AlCTi<sub>2</sub> (space group P6<sub>3</sub>/mmc), vacancy-assisted Ni migration, Al-site substitutional–vacancy pair, vacancy also on the Al site by r²SCAN → magnetic moment of Ni (at the transition state) 0 μB, relaxation volume (at the transition state) -1.5 Å³, shortest Ni-Al distance (at the transition state) 2.48 Å, shortest Ni-Ti distance (at the transition state) 2.72 Å